Simulation summary

Calculations on rhombohedral ordered Cd0.6Hg0.4S (R3m) (-1% uniaxial strain along [0001]) with Stillinger-Weber (force field) yield an average volume per atom of 25 Å^3/atom.

With GGA-PBEsol, we obtain for orthorhombic molybdenum monocarbide (Cmcm) an average volume per atom of 11 Å^3/atom.

Calculations on monoclinic La5ScO9 (Cm) with PET-MAD-S 1.6 (machine-learned potential) yield an average volume per atom of 16 Å^3/atom.

Calculations on trigonal ordered ZrS1.5Te0.5 (P3m1) (+0.5% biaxial strain in the (0001) plane) with r²SCAN+rVV10 yield an average volume per atom of 25 Å^3/atom.